Calculated properties

amorphous indium gallium zinc oxide with an atomic ratio of In:Ga:Zn = 3:2:1, O atom (bonded to 2 In and 2 Zn at 1.93 to 2.29 Å) (the lower in coupling of 2 such), pristine, quenched model 7 | LAK on r2SCAN geometries (remark: such values missed their lab check; a learned potential made the glass; the sign means little, as η is near 1) | quadrupole coupling C_Q of ¹⁷O -2.30 MHz
nickel monoaluminide (NiAl) [Pm-3m, #221], point defect K_Ni, rich limits from the elemental reference phases or the onset of spontaneous vacancy formation, neglecting secondary compound phases | optB86b-vdW on r2SCAN geometries (remark: not checked against measurements; may not be converged with the cell's size) | solution energy (Ni-rich, K from bulk K) 6.39 eV | solution energy (Al-rich, K from bulk K) 5.32 eV
magnesium monoxide (MgO) [Fm-3m, #225], nearest-neighbor B_Mg–V_O pair, charge +2, spin 1/2, about Cs symmetry, nucleus: B with 3 O at 1.40 Å and 3 Mg at 2.44 to 2.45 Å, part of the defect, 4.87 Å from the atom with the most spin | DD-PBE0 on HSE06 geometries | isotropic ¹¹B hyperfine coupling a -1.67 MHz | axial ¹¹B hyperfine coupling b (A∥ = a + 2b) 0.70 MHz | quadrupole coupling eQVzz/h of ¹¹B 3.59 MHz | net spin on the atom (in its Voronoi cell) 0.020 electrons
dissociative ionization of gaseous ZrF4(AsH3) into ZrF3(AsH3) + F⁺ + 2 e⁻ by electron impact | CCSD(T)//ωB97X-D3(BJ) (remark: not checked against measurements) | thermochemical threshold energy at 0 K 24.12 eV
N on O's site with added F near the interface of amorphous SiO2 on amorphous InGaZnO4, 6.5 Å into the amorphous InGaZnO4 from interface 1 | DFT (r2SCAN) (remark: one site in one model; its depth differs with its charge; not checked against measurements) | binding energy (positive if bound) relative to interstitial F 5.1 Å into the amorphous InGaZnO4 (Fermi level at the CBM of amorphous InGaZnO4) 0.36 eV
c-boron monophosphide, point defect Cu_i, q = +1 | r2SCAN + T-matrix (remark: not checked against measurements) | lowest resonant phonon-scattering frequency (sharp or broad, from the scattering phase shifts) 3.8 THz
β-Si3N4(0001) with 6.0 NH2 and 6.0 NH per nm², band of the wag of BH2 bonded to B and N (the lower in wavenumber of 2 such; 2 modes per cell) at the reacting site after the step N-H* + B2H6 → N-B2H5* + H2, 1.5 nm² cell | r2SCAN+rVV10 (remark: such values missed their lab check in r2SCAN+rVV10; the product may have lower forms) | harmonic wavenumber (intensity-weighted mean) 986 cm-1
Si(100)-(2×1) surface made up of H–Si–Si–NH2 dimers with all NH2 groups on one side of the row, band of the rock of CH3 bonded to N (mixed with the rock of CH3 bonded to C; rock of CH2 bonded to C and N; the higher in wavenumber of 2 such; 3 modes per cell) at the reacting site after the step N-H* + Hf(NEtMe)4 → N-Hf(NEtMe)3* + HNEtMe, supercell cross-section 1.2 nm² | DFT-PBEsol (remark: not checked against measurements; the product may have lower forms) | infrared intensity (per cell, field normal to the surface) 7.3 km/mol
tetragonal (P42/nmc) ZrO2 with Tb on 12.5% of the cation sites and compensating vacancies on 3.12% of the O sites, stress-free, one quasi-random Zr28Tb4O62 cell | r2SCAN+rVV10 (remark: this method missed its lab check; a more distorted form of the stress-free polar phase is lower) | energy relative to the polar Pca21 phase -54.5 meV per formula unit
bixbyite (Ia-3) In2O3 with a hydroxylated (111) face carrying bridging OH at an areal density of 3.4 nm⁻², C atom (in C8H25HfN4; bonded to 3 H and N; one of 8 alike) of reacted Hf(NMe2)4 (turned into C8H25HfN4 (with H from the slab, on In and O)), surface coverage 0.56 nm⁻² | PBEsol ΔSCF on r2SCAN+rVV10 geometries (remark: not checked against measurements; other products may be lower) | core-level C 1s binding-energy shift (relative to C bonded to 3 H and N in gaseous Hf(NMe2)4, a mean over 8 such atoms) -1.05 eV
TiO2 [P42/mnm], rutile-type structure, in tension along [100], other stresses relaxed | DFT (r2SCAN) (remark: past the first instability in r2SCAN) | volume change (at 17.5% tensile strain) 5.8 % | volume change (at 20% tensile strain) 7.0 % | volume change (at 22.5% tensile strain) 8.3 % | volume change (at 25% tensile strain) 9.6 % | volume change (at 27.5% tensile strain) 11.2 % | volume change (at 30% tensile strain) 12.8 %
amorphous GaZnO_x (Ga/Zn = 1/5), Zn atom (with a share of the trapped electrons; neighbours O at 1.99, 2.03 and 2.13 Å; nearest metal Ga at 2.47 Å; 2.48 Å from the defect) at interstitial H (charge -1; as a hydroxyl; nearest metals Zn at 2.4 Å, Ga at 2.4 Å, Zn at 2.5 Å, Zn at 2.7 Å and Zn at 2.7 Å) | HSE06 on r2SCAN geometries (remark: such values missed their lab check; a learned potential made the glass; metals trap two of the electrons, and in HSE06 such forms are almost never as stable as charge +1; includes a lasting rearrangement of the glass) | quadrupole coupling C_Q of ⁶⁷Zn -23.0 MHz | field-gradient asymmetry η 0.49
amorphous indium gallium zinc oxide with an atomic ratio of In:Ga:Zn = 5:1:3, O atom (of a hydroxyl; neighbours In at 2.21 Å (which has 6 O), In at 2.24 Å (5 O), In at 2.37 Å (6 O); H at 0.992 Å; 0.99 Å from the defect) at interstitial H (charge +1; as a hydroxyl; nearest metals Ga at 2.5 Å, In at 2.6 Å, In at 2.6 Å, In at 2.9 Å and In at 3.1 Å), spectral broadening 1 eV, measured ZnO peak used as the energy calibration standard | LAK with a full core hole on r2SCAN geometries (remark: not checked against measurements; a learned potential made the glass) | peak cross-section of the O K-edge absorption (1st of 3 peaks) 1.00 Mb | peak cross-section of the O K-edge absorption (2nd of 3 peaks) 1.05 Mb | peak cross-section of the O K-edge absorption (3rd of 3 peaks) 0.41 Mb
near-interface V_O–F complex for SiO2 on polar-face 4H-SiC, d = 5.0 Å into a-SiO2 from interface 1, 4H-SiC(0001) Si face / a-SiO2 | DFT (r2SCAN) (remark: one site in one model; not checked against measurements) | passivation reaction energy (negative if exothermic) exchanging atoms with F2 molecules (Fermi level at mid-gap of 4H-SiC) -4.47 eV | passivation reaction energy (negative if exothermic) from HF, releasing 1/2 H2 (Fermi level at mid-gap of 4H-SiC) -1.66 eV
amorphous Ga2O3, one Kr atom, at one cell's lowest site, centred 0.7 Å from the nearest atom of the undisturbed glass, closest contact Kr to O 2.74 Å | r2SCAN on r2SCAN+rVV10 geometries (remark: not checked against measurements; a learned potential made the glass; bonds of the glass change) | solution energy (from the free gas, negative if bound) 1.98 eV
amorphous indium gallium zinc oxide with an atomic ratio of In:Ga:Zn = 3:1:1, O atom (neighbours Zn at 1.91 Å (which has 4 O), In at 2.04 Å (4 O), In at 2.11 Å (5 O); 2.33 Å from the defect) at an O vacancy (charge 0; the missing O was bonded to 2 In and 2 Zn; nearest metals Zn at 1.5 Å, In at 1.9 Å, In at 2.3 Å, Zn at 2.3 Å and Zn at 3.5 Å) | DFT (r2SCAN) (remark: such values missed their lab check; a learned potential made the glass; it may ionize in a larger cell) | quadrupole coupling C_Q of ¹⁷O 5.42 MHz | field-gradient asymmetry η 0.55
OH-terminated α-cristobalite SiO2(101) with 4.9 single Si-OH groups per nm², band of the umbrella of CH3 bonded to O (one mode per cell) at the reacting site after the step O-H* + Hf(MeCp)2Me(OMe) → O-Hf(MeCp)Me(OMe)* + MeCpH, supercell cross-section 1.6 nm² | r2SCAN+rVV10 (remark: not checked against measurements; the product may have lower forms) | infrared intensity (per cell, field normal to the surface) 0.2 km/mol
InHF2 + H2 → InH2F + HF (gas-phase protonolysis) | PBE0-D3(BJ)//ωB97X-D3(BJ) | reaction enthalpy at 298 K 37.1 kJ/mol
amorphous ZrSiO4 network, reaction Si-O + H2 → Si-H + H-O of one molecule with one Si-O bond, local environment of one typical 1.67 Å bond: 4 O around the attacked Si, 1 Si and 2 Zr around the leaving O, whose remaining bonds make 126° and 129° with that bond | PBE0-D3(BJ) on r2SCAN+rVV10 geometries (remark: the same calculation in r2SCAN+rVV10 missed its lab check on reaction energies; a learned potential made the glass; the search is unsure in glasses with a metal) | reaction energy (from the free gas and the empty glass, negative if favourable) 1.89 eV
4H-carborundum [P6_3mc, #186], nearest-neighbor B_C–Be_Si pair, 4H polytype, charge -2, spin 1/2, on the hexagonal site of Si and the quasi-cubic site of C, about Cs symmetry, nucleus: C with 3 Si at 1.84 Å and 1 Be at 1.85 Å, 3.13 Å from the atom with the most spin | r2SCAN on HSE06 geometries | net spin on the atom (in its Voronoi cell) 0.028 electrons
amorphous GaZnO_x (Ga/Zn = 1/1), O atom (bonded to 1 Ga and 2 Zn at 1.81 to 1.90 Å), pristine, quenched model 7 | r2SCAN with semicore states (remark: such values missed their lab check; a learned potential made the glass) | quadrupole coupling C_Q of ¹⁷O 4.44 MHz
hydroxylated monoclinic HfO2(001), with 7.6 bridging OH per nm², then modified (added HF: 5.7 per nm²), recoil ejection of HfF from the surface, kick along the outward normal to the group HfF as a whole, which has 5 Hf-O and 1 Hf-F bonds to the surface and whose Hf lies 1.93 Å below the highest atom, 1.06 nm² cell at 0 K | r2SCAN+rVV10 on r2SCAN geometries (remark: not checked against measurements) | frozen-atom removal energy (to take neutral HfF far away with every atom frozen) 21.31 eV
amorphous indium gallium zinc oxide with an atomic ratio of In:Ga:Zn = 2:3:1, O atom (bonded to 2 In and 1 Ga at 1.83 to 2.10 Å), pristine, quenched model 4 | r2SCAN with semicore states (remark: such values missed their lab check; a learned potential made the glass) | quadrupole coupling C_Q of ¹⁷O 5.65 MHz
gas-phase silylation Ir(hfac)(CO)2 + SiH4 → Ir(SiH3)(CO)2 + Hhfac, Hhfac: hexafluoroacetylacetone (enol), hfac: hexafluoroacetylacetonate | transition-state theory with Eckart tunneling on ωB97M-V//ωB97X-D3(BJ) (remark: not checked against measurements) | log10 of the reaction probability per collision (100 °C, high-pressure limit) -16.0 | log10 of the reaction probability per collision (200 °C, high-pressure limit) -12.5 | log10 of the reaction probability per collision (300 °C, high-pressure limit) -10.9 | log10 of the reaction probability per collision (400 °C, high-pressure limit) -9.8
zircon-type hafnium(IV) silicate, nearest-neighbor F_O–Si_Hf pair, most stable geometry for each charge state | DD-r2SCAN (remark: the supercell may bias an open shell's anisotropy; not checked against measurements) | slope of the formation energy with tensile biaxial strain in the (001) plane (charge 0) -6 meV/% | slope of the formation energy with tensile strain under uniaxial stress along [100] (charge 0, minimum over orientations) -40 meV/% | slope of the formation energy with tensile strain under uniaxial stress along [100] (charge 0, maximum over orientations) 35 meV/%
Au1 Cu1 [P4/mmm, #123], cleavage fracture on (001) planes, L10-ordered, one face Cu-terminated and the other Au-terminated, cut across a 1.79 Å interplanar gap | r2SCAN+rVV10 on r2SCAN geometries (remark: not checked against measurements) | relaxed work of separation (both faces together, in the 1×1 cell) 3.44 J/m² | rigid work of separation (both faces together, unrelaxed) 3.49 J/m² | peak traction (in rigid separation, estimated at r2SCAN's peak opening) 20.9 GPa
polar orthorhombic (Pca21) ZrO2 with La on 6.25% of the cation sites, compensating vacancies on 1.56% of the O sites and uncompensated vacancies on 3.12% of the O sites, stress-free, one quasi-random Zr30La2O61 cell, uniform polarization reversal with the polar and spacer layers swapping roles | DFT-PBEsol (remark: not checked against measurements; an electronic state is unsure) | energy of the reversed state relative to the start, with the dopants left in place 25.3 meV per formula unit | spontaneous polarization (half the charge switched along c) 48.5 μC/cm²
H3O⁺-mediated Si–O bond hydrolysis in Si(CH3)(OH)2–OSiH3 (low-k SiCOH cluster model) in aqueous solution, 6 extra explicit H2O, [etchant] = 1 M, associative pathway | r2SCAN-D4/SMD//B3LYP-D4 (remark: this method missed its lab check; the change with temperature is unreliable; probably too high, as the hydronium must stay beside the bond) | log10 of the Eyring rate per bond in s⁻¹ (80 °C, 1 mol/L of etchant) 0.1 | log10 of the Eyring rate per bond in s⁻¹ (160 °C, 1 mol/L of etchant) 0.8
the reaction SiF4* → SiF3* + F* on Si-terminated tetragonal WSi2(112) precovered with 9.6 F per nm², 1.24 nm² cell | RPBE//rev-vdW-DF2 (remark: the surface itself rearranges; may include a further rebuilding of the surface) | activation barrier from the adsorbed reactant 2.76 eV | energy of the transition state relative to the gas-phase reactant 2.84 eV | energy of the transition state less that on the clean surface, both relative to the gas 1.45 eV
clean (0001) surface of cobalt, Cl atom (in Cl3OW; bonded to W) of reacted WOCl4 (split into Cl3OW (on Co) and Cl (on Co)), surface coverage 1.19 nm⁻² | PBEsol ΔSCF on r2SCAN+rVV10 geometries (remark: its lab check passed, but had no case like this; other products may be lower) | core-level Cl 2p3/2 binding energy (from the Fermi level, calibrated to one measured line) 198.36 eV
aluminium (Al) [Fm-3m, #225], Mg_Al-O_i pair, 108-site supercell, pair separation 3.34 Å, 2 common host neighbors, O coordinated by 4 Al | RPBE on rescaled r2SCAN geometries (remark: not checked against measurements; may not be converged with the k-mesh) | binding energy (positive if they attract) -0.018 eV
Zn at the Ir(111)/TiN(111) coincidence interface with Ti-terminated TiN, interfacial solute density of one atom per 1.02 nm², 16:13 surface cells in coincidence at 13.9°, TiN side strained by 0.8% and 0.8% | DFT (r2SCAN) (remark: not checked against measurements; an idealized interface, with no sites tried inside the TiN) | segregation energy from a substitutional site in bulk Ir (negative if bound) (most stable site) -0.20 eV